Simulation summary

[r2SCAN] Al₃GaP₂As₂ (Amm2, No. 38), +1.6% uniaxial strain along [100], other dimensions held: E(ε) − E(0) = 2.647 meV atom⁻¹, longitudinal stress in uniaxial tension (+) or compression (−) = 2.418 GPa
[r2SCAN] Zr4AgGa (I422): electron-phonon resistivity at 300 K = 103 μΩ-cm
[rev-vdW-DF2] TiZr₂Zn₃ (P4/mmm, No. 123): electronic DOS in a window of about ±0.4 eV centered on the Fermi energy = 0.646 states/eV per atom
[PBEsol] RuMn (R-3m), on the lattice of NiMn: electronic DOS in a window of about ±0.2 eV centered on the Fermi energy = 1.173 states/eV per atom, Fermi velocity averaged over the Fermi surface = 4.369 10⁵ m/s